{"compound": "Re₃As₂S₃", "space_group": "P6̄2m, No. 189", "method": "DFT-PBEsol", "lattice constant a [Å]": 6.942, "unit-cell edge length c [Å]": 3.027}
{"compound": "Ge7Si5", "space_group": "P3m1", "method": "DFT-PBE", "lattice constant a [Å]": 3.969, "unit-cell edge length c [Å]": 19.66}
{"compound": "W₃Ge₂Si₄", "space_group": "I4/mmm, No. 139", "method": "DFT-PBE", "lattice constant a [Å]": 3.268, "unit-cell edge length c [Å]": 24.03}
{"compound": "lead zirconium tantalum oxide Pb₂ZrTaO₆", "space_group": "P4/mmm, No. 123", "system": "N atom occupying an O lattice site (next to 2 Ta), 4.17% N substitution", "method": "DFT-r2SCAN", "lattice constant a [Å]": 5.806, "unit-cell edge length c [Å]": 4.126, "average distance from the dopant site to its 2 nearest neighbors [Å]": 2.005, "relative variation of the volume per atom [%]": -0.067}
{"compound": "BeSiP2", "system": "(11-20) film, about 11 Å thick (on the ordered crystal's own axes)", "method": "DFT-PBEsol", "lattice constant a [Å]": 6.208, "lattice parameter b [Å]": 6.244, "mean NN distance [Å]": 2.151, "thickness between the outermost atoms [Å]": 9.658}
{"compound": "palladium platinum sulfide PdPtS₂", "space_group": "Pmm2, No. 25", "system": "In atom occupying a Pd lattice site (site 2 of 3), 1-in-6 replacement", "method": "DFT-PBE", "lattice constant a [Å]": 3.534, "lattice parameter b [Å]": 6.206, "unit-cell edge length c [Å]": 10.80, "average distance from the dopant site to its 4 nearest neighbors [Å]": 2.620, "relative variation of the volume per atom [%]": 3.092}
{"compound": "RuNi intermetallic", "space_group": "P4/mmm, No. 123", "method": "DFT-PBE", "lattice constant a [Å]": 2.595, "unit-cell edge length c [Å]": 3.673, "ρ [g/cc]": 10.72, "mean NN distance [Å]": 2.595, "closest atom–atom distance [Å]": 2.595}
{"compound": "indium gallium zinc oxide InGaZnO₄", "space_group": "R3m, No. 160", "method": "DFT-PBE", "lattice constant a [Å]": 3.356, "unit-cell edge length c [Å]": 26.11}
{"compound": "CaBGeP", "system": "slab model of the (100) surface, roughly 8 angstroms thick, using the ordered phase's crystallographic axes", "method": "DFT-PBEsol", "lattice constant a [Å]": 3.986, "lattice parameter b [Å]": 8.966, "mean NN distance [Å]": 2.186, "thickness between the outermost atoms [Å]": 6.332}
{"compound": "alpha-quartz SiO₂", "space_group": "P3₂21, No. 154", "method": "DFT-r2SCAN", "lattice constant a [Å]": 4.921, "unit-cell edge length c [Å]": 5.416, "measured": "a = 4.9, c = 5.4 Å (quartz, single crystal)"}
{"compound": "strontium hafnium selenide SrHfSe₆", "system": "2D form", "method": "DFT-PBEsol", "lattice constant a [Å]": 3.862, "mean NN distance [Å]": 2.777, "thickness between the outermost atoms [Å]": 8.683, "mean interatomic distance between strontium and its 9 nearest neighbouring atoms [Å]": 3.125}
{"compound": "ordered Ge₀.₁₂₅Si₀.₈₇₅", "space_group": "P4̄3m, No. 215", "system": "B atom occupying a Ge lattice site, 1-in-8 replacement", "method": "DFT-PBE", "lattice constant a [Å]": 5.477, "average distance from the dopant site to its 4 nearest neighbors [Å]": 2.084, "relative variation of the volume per atom [%]": -1.673}